Computed values

At the DFT (r2SCAN) level, Li5Cl2F3 [P4/nmm] shows a crystallographic density Dx of 2.19 g/cm³ and an atomization energy per atom of 3.99 eV/atom.
According to DFT (r2SCAN), TlLu3Sc4O12 [Pm] has a volume per atom of 12.0 Å^3/atom.
At the DFT (PBE) level, Ti2TaNb3 [P4/mmm] (no spin) shows a volume per atom of 17.8 Å^3/atom.
According to r2SCAN+rVV10, TlPrAg2Te3 [R3m] has a ΔEf of -0.71 eV/atom.
At the r2SCAN+rVV10 level, CsAuUSe3 [Cmcm] shows a crystallographic density Dx of 7.52 g/cm³, a decomposition energy (negative if stable) of -31 meV atom⁻¹ and an atomization energy per atom of 4.38 eV/atom.
According to DFT (PBE), Ca2YAs2 [P-3m1] has a magnetic moment per atom of 0.00 μB per atom.
At the hybrid DFT (HSE06) level, LiCu3P8 [P-1] shows a magnetic moment per atom of 0.00 μB per atom.
According to DFT (r2SCAN), NiPdF6 [R-3] has a rigidity modulus of 37 GPa and a Young's modulus of 90 GPa.
According to r2SCAN+U, Mg2AlCr3O8 [R-3m] has a ΔEf of -2.80 eV/atom.
According to DFT (r2SCAN), Rb2Zr(BO3)2 [R-3m] has a volume per atom of 13.9 Å^3/atom.
At the r2SCANh level, KMnO2 [P21/m] shows a maximum local moment m_max of 3.25 μ_B, a magnetization of 0.00 T and an energy of the lowest non-ferromagnetic order relative to the ferromagnetic state of -59 meV per magnetic atom.
At the spin-polarised G0W0 from HSE06 (with PBE+U's spin-orbit coupling added) level, MnFeO3 [P-1] (start: HSE06) shows a fundamental gap from one-shot GW on top of HSE06 including spin–orbit effects of 2.40 eV, a CBM spin splitting (G0W0+SOC, HSE06 starting point) of 1.90 eV and an E(lowest empty d) − E_CBM (G₀W₀/HSE06 + SOC) of 0.00 eV.
According to DFT (r2SCAN), Tm2CuIn [Fm-3m] has a crystallographic density Dx of 9.42 g/cm³, a decomposition energy (negative if stable) of 67 meV atom⁻¹ and a DOS(EF) of 0.51 per eV per atom.
According to r2SCAN+D4, Ge2As2Te5 [P-3m1] has a crystallographic density Dx of 6.28 g/cm³ and a decomposition energy (negative if stable) of 39 meV atom⁻¹. As measured, it has a density of 6.3 g/cm³ (trigonal, X-ray density).
According to r2SCAN+rVV10, cesium bromide [F-43m] has a ΔEf of -1.85 eV/atom. In experiments on CsBr (CsCl type, Pm-3m), the formation enthalpy is -94.3 kcal/mol (298 K).
At the PBEsol+DMFT at 600 K with a fixed double counting, paramagnetic level, Co2NiSi [F-43m] (double counting: fixed, kelvin: 600) shows a PM-state E_gap (DMFT) of 0.0 eV, a DMFT quasiparticle mass enhancement m*/mb of 3.8, a γ per formula unit (DMFT) of 109.5 mJ/(mol K²), a maximum single-axis long-lived local moment of the paramagnetic phase from DMFT of 1.4 μ_B and a largest equal-time local moment along one axis in DMFT of 1.76 μ_B.